First-principles data

zinc-blende aluminum phosphide, Ag-on-Al substitution (Ag_Al)
functional: HSE06 hybrid DFT
highest stable defect charge state: 1 e
lower end of the stable charge-state range: -2 e

YAG (Y3Al5O12) in Ia-3d, Nb on Al's site, on the 16a site with 6 O neighbours at a mean 1.92 Å
functional: r2SCAN with HSE06 band edges
highest stable defect charge state: 2 e

rhombohedral perovskite lanthanum aluminate, Rh-on-La substitution (Rh_La)
functional: DD-RSH-CAM
remark: a charge may not be stable; the carriers may be the host's own
highest stable defect charge state: 4 e

cubic ordered Mg0.75Cd0.25Te in P-43m, P-on-Te substitution (P_Te), alloy with ordered site occupancies
functional: DD-RSH-CAM
remark: a charge may not be stable; this method missed its lab check
highest stable defect charge state: 3 e

rock-salt lead sulfide, interstitial Au atom (Au_i)
functional: HSE06 hybrid DFT
remark: a lower state may be missing; this method missed its lab check
highest stable defect charge state: 1 e
lower end of the stable charge-state range: 0.00 e

tetragonal hafnium oxide in P4_2/nmc, Er-on-Hf substitution (Er_Hf)
functional: r2SCAN with HSE06 band edges
remark: this method missed its lab check
highest stable defect charge state: 1 e
lower end of the stable charge-state range: -1 e

cubic ordered Mg0.125Zn0.875Se in F-43m, Ti-on-Zn substitution (Ti_Zn), ordered-alloy cell, site 4b, Se coordination number 4, mean interatomic distance to these Se atoms 2.47 Å
functional: r2SCAN with HSE06 band edges
remark: a further charge may be stable; this method missed its lab check
highest stable defect charge state: 2 e
lower end of the stable charge-state range: 0.00 e

luzonite Ga3AlAs4 in P-43m, Mo on Al's site, an ordered alloy
functional: r2SCAN with HSE06 band edges
remark: a further charge may be stable
highest stable defect charge state: 1 e
lower end of the stable charge-state range: -1 e

tetragonal ordered AlSb0.5As0.5 in P-4m2, Mo-on-Al substitution (Mo_Al), alloy with ordered site occupancies
functional: r2SCAN+rVV10 with HSE06 band edges
highest stable defect charge state: 1 e
lower end of the stable charge-state range: 0.00 e

monoclinic Al7BN8 in Cm, Ag-on-Al substitution (Ag_Al), ordered-alloy cell, site 4b, N coordination number 4, mean interatomic distance to these N atoms 1.90 Å
functional: DD-RSH-CAM
highest stable defect charge state: 3 e

fluorite ceria, Rh-on-Ce substitution (Rh_Ce)
functional: DD-RSH-CAM
remark: a further charge may be stable
highest stable defect charge state: 7 e
lower end of the stable charge-state range: -3 e

cubic dysprosium oxide in Ia-3, N-on-O substitution (N_O)
functional: DD-RSH-CAM
remark: the carriers may be the host's own; a charge may not be stable; a further charge may be stable; this method missed its lab check
highest stable defect charge state: 5 e

normal spinel magnesium aluminate, Pd-on-Al substitution (Pd_Al)
functional: HSE06 hybrid DFT
highest stable defect charge state: 1 e
lower end of the stable charge-state range: -3 e

rhombohedral barium titanate in R3m, As-on-O substitution (As_O)
functional: r2SCAN with HSE06 band edges
remark: a further charge may be stable; this method missed its lab check
highest stable defect charge state: 7 e

tetragonal zinc orthostannate in P4_122, Ti-on-Zn substitution (Ti_Zn), substitutional site 4a, coordination number 6 with O ligands, mean bond length at the site 2.13 Å
functional: DD-RSH-CAM
remark: a further charge may be stable; this method missed its lab check
highest stable defect charge state: 2 e

MgZnSe2 in P-4m2, interstitial Si, an ordered alloy
functional: r2SCAN+rVV10 with HSE06 band edges
remark: a lower state may be missing; the guest may have taken a host atom's site; a further charge may be stable
highest stable defect charge state: 4 e

hawleyite (cadmium sulfide), interstitial K atom (K_i)
functional: r2SCAN with HSE06 band edges
remark: a lower state may be missing
highest stable defect charge state: 1 e
lower end of the stable charge-state range: 0.00 e

1T-HfS2 in P-3m1, interstitial Ag
functional: DD-RSH-CAM
remark: a lower state may be missing; this method missed its lab check
highest stable defect charge state: 1 e
lower end of the stable charge-state range: 0.00 e

3R-molybdenum disulfide in R3m, interstitial Mn atom (Mn_i)
functional: DD-RSH-CAM
remark: a lower state may be missing; this method missed its lab check
highest stable defect charge state: 2 e
lower end of the stable charge-state range: 0.00 e

cubic lanthanum oxide in Ia-3, Ca-on-La substitution (Ca_La), at the 24d position, 6 × O at ⟨d⟩ = 2.45 Å
functional: r2SCAN with HSE06 band edges
remark: a further charge may be stable; this method missed its lab check
highest stable defect charge state: 1 e
lower end of the stable charge-state range: -1 e

cubic ordered In0.25Al0.75P in P-43m, interstitial Mn atom (Mn_i), alloy with ordered site occupancies
functional: HSE06 hybrid DFT
remark: a lower state may be missing; this method missed its lab check
highest stable defect charge state: 2 e
lower end of the stable charge-state range: 0.00 e

rhombohedral Bi2Se3 in R-3m, Zn on Bi's site
functional: DD-RSH-CAM
remark: this method missed its lab check
highest stable defect charge state: 0.00 e
lower end of the stable charge-state range: -1 e

tetragonal ordered Ga0.5Al0.5Sb in P-4m2, P-on-Al substitution (P_Al), alloy with ordered site occupancies
functional: HSE06 hybrid DFT
highest stable defect charge state: 2 e
lower end of the stable charge-state range: 0.00 e

alpha-As2Te3 in C2/m, Ti on As's site, on the 4i site with 6 Te neighbours at a mean 2.87 Å
functional: DD-RSH-CAM
remark: a charge may not be stable; a further charge may be stable; this method missed its lab check
highest stable defect charge state: 1 e
lower end of the stable charge-state range: 0.00 e

MgZnO2 in Pmc21, P on O's site, an ordered alloy, on the 2a site with 2 Mg + 2 Zn neighbours at a mean 1.98 Å
functional: r2SCAN with HSE06 band edges
remark: a charge may not be stable; a further charge may be stable; this method missed its lab check
highest stable defect charge state: 7 e

trigonal tellurium, substitutional Bi atom (Bi_Te)
functional: r2SCAN+rVV10 with HSE06 band edges
remark: this method missed its lab check
highest stable defect charge state: 0.00 e
lower end of the stable charge-state range: -1 e

tellurantimony (antimony telluride), Pd-on-Sb substitution (Pd_Sb)
functional: DD-RSH-CAM
remark: a further charge may be stable; this method missed its lab check
highest stable defect charge state: 0.00 e

cubic ordered In0.25Al0.75As in P-43m, Na-on-Al substitution (Na_Al), alloy with ordered site occupancies
functional: HSE06 hybrid DFT
highest stable defect charge state: 0.00 e
lower end of the stable charge-state range: -2 e

cubic ordered Ga0.25Al0.75P in P-43m, Be-on-Al substitution (Be_Al), alloy with ordered site occupancies
functional: HSE06 hybrid DFT
remark: not checked against measurements
highest stable defect charge state: 0.00 e
lower end of the stable charge-state range: -1 e

tausonite (strontium titanate), Sc-on-Ti substitution (Sc_Ti)
functional: DD-RSH-CAM
remark: this method missed its lab check
highest stable defect charge state: 1 e
lower end of the stable charge-state range: -1 e

orthorhombic strontium bismuth tantalate in Cmc2_1, Gd-on-Ta substitution (Gd_Ta)
functional: r2SCAN with HSE06 band edges
remark: a further charge may be stable
highest stable defect charge state: 0.00 e
lower end of the stable charge-state range: -2 e

α-Ga2O3 in R-3c, Rh on Ga's site
functional: r2SCAN with HSE06 band edges
remark: the carriers may be the host's own; a charge may not be stable; a further charge may be stable
highest stable defect charge state: 3 e